- AlSb (Cmcm): PBEsol N(E) within ~0.2 eV of EF 0.339 states/eV per atom, average vF 8.403 10⁵ m/s
- monoclinic PdNb2O3S3 (Cm, monoclinic), nanosheet, 2 layers: LDA N(E) within ~0.2 eV of EF 0.130 states/eV per atom
- (11-20) trigonal MnFeTe2 surface (P-3m1, trigonal), 8.3 Å film: PBE (remark: doubtful) N(E) within ~0.2 eV of EF 1.000 states/eV per atom, degree of spin polarisation around EF -29.40 %
- NbPt2 (Immm), (010) surface, 5.9 Å film: PBEsol N(E) within ~0.2 eV of EF 1.120 states/eV per atom
- (10-10) trigonal HfTiN2 surface (P-3m1, trigonal), 7.9 Å film: LDA N(E) within ~0.2 eV of EF 0.403 states/eV per atom
- (11-20) rhombohedral PtAu surface (R-3m, rhombohedral), 4.2 Å film: PBEsol N(E) within ~0.2 eV of EF 1.304 states/eV per atom
- B2 LuAu (Pm-3m), (110) surface, 7.4 Å film: PBEsol (remark: doubtful) N(E) within ~0.2 eV of EF 0.706 states/eV per atom
- ThNi, (100) thin film, about 14 Å thick, with La for the outermost Th: LDA N(E) within ~0.2 eV of EF 1.046 states/eV per atom
- (110) fcc palladium surface, 4.2 Å film: PBE N(E) within ~0.2 eV of EF 2.716 states/eV per atom
- LiMg2Sn (Cm), (010) surface, 4.9 Å film: LDA N(E) within ~0.2 eV of EF 0.468 states/eV per atom
- (001) orthorhombic Ru2Si surface (Pnma, orthorhombic), 3.7 Å film: PBEsol N(E) within ~0.2 eV of EF 0.853 states/eV per atom
- cubic NiTi2 (Fm-3m, cubic): PBE N(E) within ~0.2 eV of EF 1.827 states/eV per atom, average vF 2.065 10⁵ m/s
- rhombohedral niobium(IV) selenide (NbSe2) (R-3m, rhombohedral): r2SCAN+rVV10 N(E) within ~0.2 eV of EF 0.557 states/eV per atom, average vF 4.976 10⁵ m/s
- (11-20) WC-type niobium mononitride surface, 8.8 Å film: LDA N(E) within ~0.2 eV of EF 0.549 states/eV per atom
- orthorhombic AuCuSn8 (C222, orthorhombic): PW91 N(E) within ~0.2 eV of EF 0.447 states/eV per atom
- trogtalite (cobalt diselenide), (001) face, 8.8 Å film: PBEsol N(E) within ~0.2 eV of EF 0.522 states/eV per atom, degree of spin polarisation around EF -5.41 %, maximum site-projected spin moment 0.746 Bohr magnetons